{"compound": "zinc-blende GaSb", "space_group": "F-43m", "system": "interstitial N", "method": "hybrid DFT (HSE06)", "distance from the N atom to its nearest neighbour, Ga (charge 0) [Å]": 1.88, "distance from the N atom to its nearest neighbour, Ga (charge -1) [Å]": 1.85}